In3SbAsP (Cm) by the study of doping limits (r²SCAN+rVV10, against HSE06's band edges) -> n-type doping limit below the conduction-band bottom -0.84 eV
rocksaline MgMoN2 by the study of doping limits (r²SCAN, against HSE06's band edges) -> n-type doping limit below the conduction-band bottom -0.33 eV, p-type doping limit above the valence-band top -1.79 eV, lower doping limit -1.79 eV